First-principles data

Within r2SCAN meta-GGA, (111) cleavage with Ta replacing Rh atoms at the fracture plane in cubic Rh (Fm-3m) (4.0 Ta per nm² or 1 per 4 primitive cells of the plane, neutral cell, cut between atomic planes 2.19 Å apart) (remark: not checked against measurements; r2SCAN probably overstates the clean faces' magnetism) is found to have a change in the rigid work of separation per Ta atom (from the pure crystal's) of 0.59 eV, a peak traction (in rigid separation) of 36.2 GPa and a relative change in the peak traction (from the pure crystal's) of 4.8 %.
(111) cleavage with Ta replacing Ir atoms at the fracture plane in cubic Ir (Fm-3m) (3.91 Ta per nm² or 1 per 4 primitive cells of the plane, neutral cell, cut between atomic planes 2.22 Å apart) was studied in r2SCAN meta-GGA (remark: not checked against measurements), where its change in the rigid work of separation per Ta atom (from the pure crystal's) equals 0.50 eV, its peak traction (in rigid separation) equals 43.5 GPa and its relative change in the peak traction (from the pure crystal's) equals 2.4 %.